Simulation summary

Sn$_2$ZnCdAs$_4$ [I$\bar{4}$], pressure: 4.5 GPa by PBE0-1/3 → average volume per atom 25.0 Å³ per atom
Al$_7$Ru [P$\bar{1}$] by PET-OMAD-S (machine-learned potential) → bulk modulus 105 GPa
Ti$_2$Se [P6$_3$/mmc], cell parameters taken from Ti$_2$Te by r²SCAN (remark: without LO-TO splitting) → highest Γ-point phonon frequency 262 1/cm
Cu$_2$LaMgGe$_2$ [P$\bar{3}$m1] by SevenNet-l3i5 (machine-learned potential) → lowest zone-center optical phonon frequency (negative if imaginary) 77.72 1/cm
PbSnIn$_2$ [I$\bar{4}$m2], uniaxially strained by +1% along [010] by GGA-PBEsol → near-Fermi-level density of states (DOS, window half-width ≈ 0.2 eV) 0.531 states/eV per atom
InZnRh$_2$ [P4/mmm], (110) plane strained biaxially by +2% by PET-OMat-S (machine-learned potential) → lowest zone-center optical phonon frequency (negative if imaginary) 103.5 1/cm
InAlPBi [P222$_1$] by r²SCAN → ΔE$_f$ -0.19 eV per atom
Heusler SnCuRh$_2$ by HSE → calculated bandgap 0.00 eV